monoclinic ordered RuGe0.5Si0.5 (P2_1), (100)-oriented surface, 14.4 Å film
functional: r2SCAN
electron work function: 4.6 eV

Bi2Sb4Te9, sheet
functional: PBEsol
formation energy from the elements: -0.1 eV per atom

hexagonal ordered Ge1.5Si1.5N4 (P-6), Ga_Si defect, 1 in 6
functional: PET-OMat-S (machine-learned potential)
substitution energy E_sub: 3.0 eV

WMoS3Te (P-6m2), As substituting for S (site 1 of 3), 1 in 18
functional: PBE+D3(BJ)
remark: doubtful
net μ_spin per cell: 0.248 μ_B
highest spin moment of any atom: 0.031 μ_B